Simulation summary

When Ge (Fd-3m) substitutionally doped with 1.4×10²¹ cm⁻³ P (3.12 at.%) (neutral dopants in a periodic supercell, undoped r2SCAN lattice parameters, without SOC, CBM taken at L) is calculated with HSE06 on r²SCAN geometries (remark: this method missed its lab check; the Fermi level is uncertain; the sampled k-points may miss some valleys), the EF relative to the VB edge is 1.203 eV and the doping-induced increase in optical bandgap is 0.547 eV. We ran r2SCAN on F-doped ZnO (P63mc, 1.39% of O sites substituted, 5.9×10²⁰ cm⁻³) (neutral dopants on a regular lattice, r2SCAN cell of the dopant-free crystal, SOC off) (remark: the same calculation in HSE06 missed its lab check) and found that its EF relative to the VB edge is 2.068 eV, its doping-induced increase in optical bandgap is 0.923 eV, its electron conductivity effective mass is 0.398 m_e and its bare plasma energy is 1.43 eV. We ran LAK on r²SCAN geometries on heavily phosphorus-doped 3C-SiC (F-43m) with 1.56% carbon-site substitution (7.6×10²⁰ cm⁻³) (neutral dopants on a regular lattice, r2SCAN cell of the dopant-free crystal, SOC off) (remark: the same calculation in HSE06 missed its lab check) and found that its EF relative to the VB edge is 2.439 eV, its electron conductivity effective mass is 0.350 m_e and its bare plasma energy is 1.73 eV. We ran r2SCAN on SiGe (space group F-43m) doped with 2.2×10²⁰ cm⁻³ Sb occupying 0.926% of the Ge sublattice (ordered alloy, neutral dopants in a periodic supercell, undoped r2SCAN lattice parameters, without SOC) (remark: the same calculation in HSE06 missed its lab check) and found that its EF relative to the VB edge is 0.870 eV, its electron conductivity effective mass is 0.325 m_e and its bare plasma energy is 0.960 eV. We ran LAK on r²SCAN geometries on 3C-SiC (F-43m) with Te on 1.56% of the C sites (7.6×10²⁰ cm⁻³) (periodic array of neutral dopants, at the undoped r2SCAN lattice, no spin-orbit coupling) (remark: the same calculation in HSE06 missed its lab check; the Fermi level is uncertain) and found that its EF relative to the VB edge is 2.353 eV. We ran r2SCAN on heavily tellurium-doped 3C-SiC (F-43m) with 1.56% silicon-site substitution (7.6×10²⁰ cm⁻³) (neutral dopants on a regular lattice, r2SCAN cell of the dopant-free crystal, SOC off) (remark: the same calculation in HSE06 missed its lab check) and found that its EF relative to the VB edge is 2.244 eV, its electron conductivity effective mass is 0.380 m_e and its bare plasma energy is 2.34 eV. We ran LAK on r²SCAN geometries on 4H-SiC (P63mc) with P on 2.08% of the C sites (1.0×10²¹ cm⁻³) (periodic array of neutral dopants, site beside 4 Si (hexagonal), at the undoped r2SCAN lattice, site symmetry 3m, no spin-orbit coupling) (remark: the same calculation in HSE06 missed its lab check; another form is close in energy, and other methods may prefer it) and found that its EF relative to the VB edge is 3.194 eV, its electron conductivity effective mass is 0.458 m_e and its bare plasma energy is 1.74 eV. We ran TASK on r²SCAN geometries on SiGe (F-43m) with Bi on 3.12% of the Ge sites (7.3×10²⁰ cm⁻³) (ordered alloy, periodic array of neutral dopants, at the undoped r2SCAN lattice, no spin-orbit coupling) (remark: the same calculation in HSE06 missed its lab check) and found that its EF relative to the VB edge is 1.225 eV. We ran TASK on r²SCAN geometries on the P42/mnm phase of SnO2 containing 1.1×10²¹ arsenic atoms per cm³ in place of 4.17% of its tin atoms (neutral dopants on a regular lattice, r2SCAN cell of the dopant-free crystal, SOC off) (remark: the same calculation in HSE06 missed its lab check; the Fermi level is uncertain) and found that its EF relative to the VB edge is 3.321 eV and its doping-induced increase in optical bandgap is 0.863 eV. We ran LAK on r²SCAN geometries on SiC (polytype 3C, space group F-43m, dopant As, C-site dopant occupancy 6.25%, concentration 3.0×10²¹ cm⁻³) (neutral dopants on a regular lattice, r2SCAN cell of the dopant-free crystal, SOC off) (remark: the same calculation in HSE06 missed its lab check; the Fermi level is uncertain) and found that its EF relative to the VB edge is 2.436 eV. When InGaZnO4 (R3m) with Sn on 6.25% of the Ga sites (7.7×10²⁰ cm⁻³) (crystal with Ga and Zn in separate layers, periodic array of neutral dopants, at the undoped r2SCAN lattice, no spin-orbit coupling) is calculated with r2SCAN (remark: the same calculation in HSE06 missed its lab check), the EF relative to the VB edge is 2.631 eV, the doping-induced increase in optical bandgap is 0.890 eV, the electron conductivity effective mass is 0.390 m_e and the bare plasma energy is 1.65 eV. When β-Ga2O3 (space group C2/m) doped with 1.6×10²¹ cm⁻³ W (4.17% substitution on the Ga sublattice) (periodic supercell, dopant charge state q = 0, site next to 6 O, undoped r2SCAN cell parameters, site point group m, SOC not included) is calculated with r2SCAN (remark: the same calculation in HSE06 missed its lab check; dopant states pin the Fermi level, so the carrier count is an estimate), the EF relative to the VB edge is 3.521 eV and the doping-induced increase in optical bandgap is 0.551 eV. We ran LAK on r²SCAN geometries on P-doped Si3Ge (P-4m2, 3.12% of Ge sites substituted, 3.8×10²⁰ cm⁻³) (ordered alloy, neutral dopants in a periodic supercell, undoped r2SCAN lattice parameters, without SOC) (remark: the same calculation in HSE06 missed its lab check; the sampled k-points may miss some valleys) and found that its EF relative to the VB edge is 1.149 eV, its electron conductivity effective mass is 0.450 m_e and its bare plasma energy is 1.08 eV. We ran r2SCAN on Si3Ge (P-4m2) with Bi on 2.08% of the Si sites (7.5×10²⁰ cm⁻³) (ordered alloy, periodic array of neutral dopants, site beside 2 Si and 2 Ge, at the undoped r2SCAN lattice, site symmetry mm2, no spin-orbit coupling) (remark: the same calculation in HSE06 missed its lab check; another form is close in energy, and other methods may prefer it; the sampled k-points may miss some valleys) and found that its EF relative to the VB edge is 0.895 eV, its electron conductivity effective mass is 0.449 m_e and its bare plasma energy is 1.52 eV. We ran LAK on r²SCAN geometries on ZnO (P63mc) with H on 2.78% of the O sites (1.2×10²¹ cm⁻³) (periodic array of neutral dopants, at the undoped r2SCAN lattice, site symmetry 3m, no spin-orbit coupling) (remark: the same calculation in HSE06 missed its lab check; another form is close in energy, and other methods may prefer it) and found that its EF relative to the VB edge is 2.632 eV, its doping-induced increase in optical bandgap is 1.305 eV, its electron conductivity effective mass is 0.544 m_e and its bare plasma energy is 1.73 eV. When InGaZnO4 (R3m) with Zr on 6.25% of the Zn sites (7.7×10²⁰ cm⁻³) (crystal with Ga and Zn in separate layers, periodic array of neutral dopants, at the undoped r2SCAN lattice, no spin-orbit coupling) is calculated with LAK on r²SCAN geometries (remark: the same calculation in HSE06 missed its lab check), the EF relative to the VB edge is 3.409 eV, the doping-induced increase in optical bandgap is 1.453 eV, the electron conductivity effective mass is 0.501 m_e and the bare plasma energy is 2.05 eV. When 3C-SiC (F-43m) with Te on 3.12% of the Si sites (1.5×10²¹ cm⁻³) (periodic array of neutral dopants, at the undoped r2SCAN lattice, site symmetry -43m, no spin-orbit coupling) is calculated with r2SCAN (remark: the same calculation in HSE06 missed its lab check; another form is close in energy, and other methods may prefer it), the EF relative to the VB edge is 2.521 eV, the electron conductivity effective mass is 0.431 m_e and the bare plasma energy is 3.11 eV. When Sb-doped ZnO (P63mc, 6.25% of Zn sites substituted, 2.6×10²¹ cm⁻³) (periodic array of neutral dopants, at the undoped r2SCAN lattice, site symmetry 1, no spin-orbit coupling) is calculated with LAK on r²SCAN geometries (remark: the same calculation in HSE06 missed its lab check; another form is close in energy, and other methods may prefer it; the Fermi level is uncertain), the EF relative to the VB edge is 3.280 eV and the doping-induced increase in optical bandgap is 2.044 eV. We ran HSE06 on r²SCAN geometries on Sn-doped GaN (P63mc, 2.78% of Ga sites substituted, 1.2×10²¹ cm⁻³) (neutral dopants on a regular lattice, r2SCAN cell of the dopant-free crystal, SOC off) (remark: this method missed its lab check) and found that its EF relative to the VB edge is 4.236 eV, its doping-induced increase in optical bandgap is 1.236 eV, its electron conductivity effective mass is 0.466 m_e and its bare plasma energy is 1.90 eV. We ran r2SCAN on hafnium-doped R3m InGaZnO4 with a dopant concentration of 1.4×10²¹ cm⁻³ (11.1% of the gallium sites) (layered Ga/Zn ordering, periodically repeated neutral impurities, r2SCAN lattice of the pure host crystal, spin-orbit coupling not included) (remark: the same calculation in HSE06 missed its lab check) and found that its EF relative to the VB edge is 3.142 eV, its doping-induced increase in optical bandgap is 1.405 eV, its electron conductivity effective mass is 0.472 m_e and its bare plasma energy is 2.00 eV. We ran TASK on r²SCAN geometries on P-doped Si3Ge (P-4m2, 2.08% of Ge sites substituted, 2.5×10²⁰ cm⁻³) (ordered alloy, neutral dopants in a periodic supercell, undoped r2SCAN lattice parameters, without SOC) (remark: the same calculation in HSE06 missed its lab check; the sampled k-points may miss some valleys) and found that its EF relative to the VB edge is 1.020 eV, its electron conductivity effective mass is 0.451 m_e and its bare plasma energy is 0.876 eV. We ran LAK on r²SCAN geometries on fluorine-doped R3m InGaZnO4 with a dopant concentration of 1.4×10²¹ cm⁻³ (2.78% of the oxygen sites) (crystal with Ga and Zn in separate layers, periodic array of neutral dopants, site beside 1 Ga and 3 Zn, at the undoped r2SCAN lattice, site symmetry m, no spin-orbit coupling) (remark: the same calculation in HSE06 missed its lab check; another form is close in energy, and other methods may prefer it) and found that its EF relative to the VB edge is 3.317 eV, its doping-induced increase in optical bandgap is 1.350 eV, its electron conductivity effective mass is 0.466 m_e and its bare plasma energy is 2.01 eV. When GaAs (space group F-43m) doped with 3.4×10²⁰ cm⁻³ Ge occupying 1.56% of the Ga sublattice (neutral dopants on a regular lattice, r2SCAN cell of the dopant-free crystal, SOC off) is calculated with r2SCAN (remark: the same calculation in HSE06 missed its lab check; the Fermi level is uncertain; the sampled k-points may miss some valleys), the EF relative to the VB edge is 1.521 eV and the doping-induced increase in optical bandgap is 0.638 eV. We ran r2SCAN on Si-doped GaN (P63mc, 2.08% of Ga sites substituted, 9.2×10²⁰ cm⁻³) (neutral dopants on a regular lattice, r2SCAN cell of the dopant-free crystal, SOC off) (remark: the same calculation in HSE06 missed its lab check) and found that its EF relative to the VB edge is 3.484 eV, its doping-induced increase in optical bandgap is 1.315 eV, its electron conductivity effective mass is 0.423 m_e and its bare plasma energy is 1.73 eV. We ran LAK on r²SCAN geometries on β-Ga2O3:Cl (C2/m, [Cl] = 9.5×10²⁰ cm⁻³, on 1.67% of O sites) (periodic array of neutral dopants, site beside 3 Ga (1 of them tetrahedral), at the undoped r2SCAN lattice, no spin-orbit coupling) (remark: the same calculation in HSE06 missed its lab check) and found that its EF relative to the VB edge is 4.272 eV, its doping-induced increase in optical bandgap is 1.030 eV, its electron conductivity effective mass is 0.431 m_e and its bare plasma energy is 1.74 eV. We ran HSE06 on r²SCAN geometries on 4H-SiC (P63mc) doped with phosphorus to 1.0×10²¹ cm⁻³ (2.08% of the silicon sites) (ordered neutral k-site dopants, 4 C neighbors, undoped-host lattice (r2SCAN), site sym. 3m, w/o SOC) (remark: this method missed its lab check; another form is close in energy, and other methods may prefer it) and found that its EF relative to the VB edge is 3.435 eV, its electron conductivity effective mass is 0.429 m_e and its bare plasma energy is 1.80 eV. When crystalline GaAs (F-43m) containing 6.25 Sn_Ga impurities per hundred Ga sites (1.4×10²¹ cm⁻³) (neutral dopants on a regular lattice, r2SCAN cell of the dopant-free crystal, SOC off) is calculated with HSE06 on r²SCAN geometries (remark: this method missed its lab check; the Fermi level is uncertain; the sampled k-points may miss some valleys), the EF relative to the VB edge is 2.031 eV and the doping-induced increase in optical bandgap is 0.787 eV. We ran LAK on r²SCAN geometries on the P42/mnm phase of SnO2 containing 1.7×10²¹ hydrogen atoms per cm³ in place of 3.12% of its oxygen atoms (neutral dopants on a regular lattice, r2SCAN cell of the dopant-free crystal, SOC off) (remark: the same calculation in HSE06 missed its lab check; the Fermi level is uncertain) and found that its EF relative to the VB edge is 3.600 eV and its doping-induced increase in optical bandgap is 1.648 eV. We ran TASK on r²SCAN geometries on InAs (F-43m) with Si on 1.56% of the In sites (2.8×10²⁰ cm⁻³) (periodic array of neutral dopants, at the undoped r2SCAN+rVV10 lattice, no spin-orbit coupling) (remark: the same calculation in HSE06 missed its lab check; the Fermi level is uncertain; the sampled k-points may miss some valleys) and found that its EF relative to the VB edge is 1.737 eV and its doping-induced increase in optical bandgap is 1.181 eV. We ran TASK on r²SCAN geometries on tungsten-doped R3m InGaZnO4 with a dopant concentration of 1.4×10²¹ cm⁻³ (11.1% of the indium sites) (crystalline, separate Ga and Zn layers, periodic dopants (q = 0, site sym. m), undoped r2SCAN cell, w/o SOC) (remark: the same calculation in HSE06 missed its lab check; dopant states pin the Fermi level, so the carrier count is an estimate) and found that its EF relative to the VB edge is 3.188 eV and its doping-induced increase in optical bandgap is 0.522 eV. When Te-doped GaN (P63mc, 2.08% of N sites substituted, 9.2×10²⁰ cm⁻³) (neutral dopants on a regular lattice, r2SCAN cell of the dopant-free crystal, SOC off) is calculated with HSE06 on r²SCAN geometries (remark: this method missed its lab check), the EF relative to the VB edge is 4.098 eV, the doping-induced increase in optical bandgap is 1.066 eV, the electron conductivity effective mass is 0.410 m_e and the bare plasma energy is 1.75 eV. When silicon-doped R3m InGaZnO4 with a dopant concentration of 1.4×10²¹ cm⁻³ (11.1% of the zinc sites) (layered Ga/Zn ordering, periodically repeated neutral impurities, r2SCAN lattice of the pure host crystal, spin-orbit coupling not included) is calculated with LAK on r²SCAN geometries (remark: the same calculation in HSE06 missed its lab check), the EF relative to the VB edge is 3.857 eV, the doping-induced increase in optical bandgap is 1.882 eV, the electron conductivity effective mass is 0.637 m_e and the bare plasma energy is 2.43 eV.